Formula, Case, Functional, Remark, Energy relative to 0.25 perovskite CaTiO3 + 0.75 perovskite CaSnO3 [meV per formula unit]
perovskite CaTiO3 with 6 Sn for Ti in 8 formula units, "one quasi-random cell, stress-free", DFT (PBEsol), not checked against measurements, 31.8